Calculated properties

1. Ca4As2ClI (R-3m): DFT-LDA formation energy per atom -1.74 eV atom⁻¹
2. monoclinic FrAgCu2TeSe (Cm), 1 + 1 superlattice: r2SCAN+D3(BJ)-ATM formation energy per atom -0.38 eV atom⁻¹
3. rhombohedral La6BiS12 (R-3): BEEF-vdW (remark: doubtful: it includes the strain energy of another functional's geometry) formation energy per atom -1.78 eV atom⁻¹
4. monoclinic BaSrC2O6 (P21/m): r²SCAN formation energy per atom -2.45 eV atom⁻¹
5. Mg3HgS2SeTe (Cm): HSE formation energy per atom -1.06 eV atom⁻¹
6. Mg2Cd5STe6 (R3m): GGA-PBEsol formation energy per atom -0.54 eV atom⁻¹
7. tetragonal CaLa2Zn (P4/mmm): r²SCAN formation energy per atom -0.14 eV atom⁻¹
8. Pt2CuAl (Pmmm): PET-MAD-S 1.6 (machine-learned potential) formation energy per atom -0.75 eV atom⁻¹
9. Bi2O2S (P-3m1): LAK (remark: doubtful: it includes the strain energy of another functional's geometry) formation energy per atom -1.03 eV atom⁻¹
10. ScB3N4 (P-43m): PET-OMAD-S (machine-learned potential) formation energy per atom -0.79 eV atom⁻¹
11. monoclinic Ba4Sr6PdPt (C2/m): WC formation energy per atom -0.23 eV atom⁻¹
12. MgLa4Ga (P4/mmm): BEEF-vdW formation energy per atom -0.21 eV atom⁻¹
13. orthorhombic Ti2TaAl5 (Pmm2): r²SCAN formation energy per atom -0.40 eV atom⁻¹
14. orthorhombic YScPt4Zn6 (Immm): GGA-PBEsol formation energy per atom -0.70 eV atom⁻¹
15. trigonal HfTiSn2C4 (P3m1): r²SCAN formation energy per atom 0.18 eV atom⁻¹
16. PtTe2 (I4/mmm): rVV10 formation energy per atom 0.18 eV atom⁻¹; vs experiment: PtTe2 (P-3m1): formation enthalpy = -14 kcal/mol (298 K)
17. tetragonal In2GaAlAs4 (I-4): HSE (remark: doubtful: it includes the strain energy of another functional's geometry) formation energy per atom -0.46 eV atom⁻¹
18. trigonal Hf2Ta3WC6 (P-3m1): SCAN (remark: doubtful: it includes the strain energy of another functional's geometry) formation energy per atom -0.65 eV atom⁻¹
19. YScAl4 (F-43m): WC formation energy per atom -0.52 eV atom⁻¹
20. cubic ZrSi (F-43m): DFT-LDA formation energy per atom 0.50 eV atom⁻¹; vs experiment: ZrSi (orthorhombic): formation enthalpy = -35.4 kcal/mol
21. tetragonal Al5P3Sb2 (I-4m2): GGA-PBEsol formation energy per atom -0.34 eV atom⁻¹
22. SrLuAgSe3 (Cmcm): GGA-PBEsol formation energy per atom -1.47 eV atom⁻¹
23. rhombohedral Co2Ag3 (R-3m): PET-OMat-S (machine-learned potential) formation energy per atom 0.37 eV atom⁻¹
24. monoclinic Li2SrSnTe3Se (Cm): DFT-LDA formation energy per atom -0.92 eV atom⁻¹